the first intermediate species in the splitting of the Al–As linkage of Al(OH)2(H2O)–AsH2 (a molecular cluster model of AlAs) by H3PO4 attack in water (3 further explicit waters, etchant at 1 mol/L, a path on which the metal first binds the new group; at this point: with the bond whole and a new group other than water on the metal) was studied in B3LYP-D4/C-PCM, where its Al-As bond distance (bond to the leaving group) equals 2.514 Å. transition state 2 for aqueous-phase rupture of the Al–As bond by H₂O in an AlCl2(H2O)-AsH2 cluster representing AlAs (3 further explicit waters, in pure water, hydrolysis; at this point: Al-As breaks) was studied in B3LYP-D4/C-PCM (remark: the vibrations don't confirm a saddle), where its Al-As bond distance (bond to the leaving group) equals 3.372 Å and its imaginary frequency (absolute value) equals 24 cm-1.